Computed values

r²SCAN run on (0001) Mg2In2Te5 surface (space group P-3m1, no. 164) finished: ionization energy = 4.9 eV
r²SCAN run on CaHg3Sn (space group Pm-3m, no. 221) finished: net magnetic moment = 0.0 μB/atom
r²SCAN run on Sc15PdGe32 (space group Cm, no. 8), dilute-limit Pd incorporation (remark: with the Pd on Ge) finished: heat of solution of the dopant = -0.31 eV, heat of solution of the dopant at saturation = 0.89 eV, change of volume by one atom of the dopant = -0.9 Å³, binding energy of the dopant with a vacancy = -0.19 eV
r2SCAN+rVV10 run on (102) BaCdPF surface (space group P4/nmm, no. 129) finished: semilocal electron affinity = 2.30 eV, semilocal ionisation energy = 3.73 eV
r2SCAN+rVV10 run on ThAg2 (space group P6/mmm, no. 191) finished: formation energy = -0.1 eV/atom
r²SCAN run on Sb2AsSe2 (space group C2/m, no. 12) finished: density = 5.71 g/cm³, energy above competing phases = 0 meV/atom, cohesive energy = 2.79 eV/atom
r²SCAN run on (120) Ag7Cd16InGa8S32 surface (space group Cm, no. 8) finished: surface energy = 0.4 J/m2
HSE run on Ba3AlSb3 (space group Cmce, no. 64) finished: calculated least direct gap = 0.98 eV, calculated band gap with spin-orbit coupling = 0.80 eV
r²SCAN run on ScW7Mo24 (space group Fm-3m, no. 225) finished: volume = 16 Å³/atom
r²SCAN run on SrRh4As2 (space group P42/mnm), (211) surface finished: surface energy = 1.3 J/m2
r²SCAN run on YPd (space group Cmcm, no. 63) finished: net magnetic moment = 0.0 μB/atom
HSE run on IrSbS (space group Pca2_1, no. 29) finished: calculated band gap = 1.8 eV
r²SCAN run on (311) TiNiZn2 surface (space group Fm-3m, no. 225), nonmagnetic calculation (remark: perhaps lowered by a distortion) finished: surface energy = 1.6 J/m2
r2SCAN+rVV10 run on Ir finished: density = 22.67 g/cm³, energy above competing phases = 0 meV/atom, cohesive energy = 7.60 eV/atom, states at Fermi level = 0.86 per eV per atom; vs experiment: density = 22420 kg/m³, or 22.42 g/cm³ (at STP), cohesive energy = 159 kcal/mol, or 6.89 eV per atom (300 K)
r²SCAN run on CeNi2Cu2Al (space group Cmmm, no. 65) finished: bulk modulus = 117 GPa
Boltzmann equation in PET-MAD, on a structure that the potential relaxed and DFT didn't run on CuIn2S3I (space group Cm, no. 8), temperature: 300 finished: share of the lattice thermal conductivity that is tunnelling between modes at 300 K by the Boltzmann equation in a learned potential = 1.52 %, share of the heat-carrying phonons' scattering that is by four-phonon collisions at 300 K by the Boltzmann equation in a learned potential = 14.5 %, free path beyond which half of the heat is carried at 300 K by the Boltzmann equation in a learned potential = 54.3 nm, lattice thermal conductivity along a at 300 K by the Boltzmann equation in a learned potential = 3.20 W/(m K), lattice thermal conductivity along b at 300 K by the Boltzmann equation in a learned potential = 5.65 W/(m K), lattice thermal conductivity along c at 300 K by the Boltzmann equation in a learned potential = 3.02 W/(m K)